When fluorite-type PtGa2 (space group Fm-3m) (+0.8% biaxial strain in the (001) plane) is calculated with DFT (r2SCAN), the lowest zone-center optical phonon frequency (negative if imaginary) is 161.5 1/cm.
We ran PBE+D3(BJ) on WNbSe4 (space group P-6m2, No. 187) (-2.4% (0001) biaxial strain) and found that its lowest zone-center optical phonon frequency (negative if imaginary) is 27.55 1/cm.
We ran PET-OMAD-S (machine-learned potential) on CsCl-type ruthenium monoaluminide (uniaxially strained by -4.5% along [001], zero transverse strain) and found that its lowest zone-center optical phonon frequency (negative if imaginary) is 340.4 1/cm.
We ran DFT (LDA) on K2SeBr6 (potassium hexabromoselenate(IV)) (space group Fm-3m, No. 225) (P = 2 GPa) and found that its lowest zone-center optical phonon frequency (negative if imaginary) is -37.52 1/cm.